Computed values

Ga2TeS (space group P-6m2, No. 187) (P3m1 configuration, 0% heteroatomic pairs) was studied in r2SCAN+D3(BJ), where its V/N equals 25.7 Å³ per atom. Within GGA-PBEsol, Mg2La3YO8 (space group Amm2, No. 38) is found to have a V/N of 12.9 Å³ per atom. Within GGA-PBEsol, In6AsP5 (space group P31m, No. 157) is found to have a V/N of 25.8 Å³ per atom. PtFe6Ni7 (space group P4/mmm, No. 123) (at p = 1.5 GPa) was studied in r²SCAN, where its V/N equals 11.4 Å³ per atom. Within r²SCAN, HfZr4Zn5 (space group P4/mmm) (-0.8% uniaxial strain along [100]) is found to have a V/N of 18.2 Å³ per atom. Within MACE-MPA-0 (machine-learned potential), TiZnGa (space group P63/mmc) is found to have a V/N of 15.1 Å³ per atom. Within PET-OMat-S+D3(BJ) (machine-learned potential), Cd3MgS2Te2 (space group Pmm2, No. 25) ((100)-plane biaxial strain: -0.8%) is found to have a V/N of 28.7 Å³ per atom. ZrNiGe (space group Pnma, No. 62) ([100] axis strained uniaxially by +1%) was studied in r²SCAN, where its V/N equals 15.6 Å³ per atom. Ti3Nb3Ge2Si (space group P-62m, No. 189) was studied in mBEEF, where its V/N equals 16.0 Å³ per atom. Within GGA-PBEsol, Pb2AlNbO6 (space group Fm-3m, No. 225) is found to have a V/N of 12.0 Å³ per atom. TaMnNi2 (space group I4/mmm) was studied in GGA-PBEsol, where its V/N equals 12.2 Å³ per atom. Be2Si2NAs3 (space group C2) was studied in HSE, where its V/N equals 15.5 Å³ per atom. Within GGA-PBEsol, PdNi2 (space group P-3m1, No. 164) ((0001)-plane biaxial strain: +0.75%) is found to have a V/N of 12.1 Å³ per atom. Within PET-OMAD-S (machine-learned potential), V4RhPt (space group F-43m, No. 216) ((001)-plane biaxial strain: +1.2%) is found to have a V/N of 13.2 Å³ per atom. Within GFN1-xTB (tight binding), Pb3CdSe2Te2 (space group R-3m) (+1.5% biaxial strain in the (11-20) plane) is found to have a V/N of 28.1 Å³ per atom. Within GGA-PBEsol, TiIr4Cu (space group F-43m, No. 216) is found to have a V/N of 15.3 Å³ per atom.